First-principles data

When SiO2 (space group P6322) (-1.5% biaxial strain in the (11-20) plane) is calculated with r²SCAN, the calculated E<sub>gap</sub> is 6.3 eV. In the lab, unstrained SiO2 (hexagonal, P3121) shows a band gap of 8.9 eV (direct). We ran rev-vdW-DF2 on orthorhombic BST 50/50 (space group Amm2) and found that its calculated E<sub>gap</sub> is 1.8 eV. In the lab, Ba0.5Sr0.5TiO3 (alloy, Pm-3m) shows an optical gap of 3.05 eV (film, spin-coated at 5500 rpm on Si, annealed at 850 C, Tauc plot from reflectance). We ran HSE06@PBE on tetragonal NaO<sub>4</sub>I (space group I4<sub>1</sub>/a) (+2.4% uniaxial strain along [110]) and found that its calculated E<sub>gap</sub> is 4.0 eV. We ran HSEsol on RbVMnO6 (space group Imma) and found that its calculated E<sub>gap</sub> is 0.0 eV. When half-Heusler HfPdSn is calculated with GW (G0W0@PBEsol), the calculated E<sub>gap</sub> is 0.7 eV. When ScGaB2N4 (space group Amm2) (+1% uniaxial strain along [010]) is calculated with HSE03, the calculated E<sub>gap</sub> is 2.9 eV. When trigonal HfSnSe<sub>4</sub> (space group P-3m1) (at 1.5 GPa) is calculated with HSE06, the calculated E<sub>gap</sub> is 0.7 eV. When monoclinic Ag<sub>5</sub>Ti<sub>2</sub>F<sub>13</sub> (space group C2/m) (+1.5% biaxial strain in the (001) plane, other dimensions held) is calculated with HSE06, the calculated E<sub>gap</sub> is 3.7 eV.